DFT results

## Ni3Fe (I4/mmm), (100) surface, 3.5 Å film
DFT (PBEsol) results
density of states within about 0.2 eV of the Fermi energy: 1.244 states/eV per atom
spin polarization P close to the Fermi level: -62.55 %
highest spin magnetic moment among all atomic sites: 2.926 μB